DFT results

formula, space group, system, functional, remark, change in the rigid work of separation per Ru atom (from the pure crystal's) [eV], peak traction (in rigid separation) [GPa], relative change in the peak traction (from the pure crystal's) [%]
Cu, Fm-3m, "cleavage through a sheet of Ru on Cu sites in the (100) plane, 3.92 Ru per nm² or 1 per 4 primitive cells of the plane, neutral cell, cut between atomic planes 1.79 Å apart", r2SCAN, not checked against measurements, 0.53, 26.1, 10.9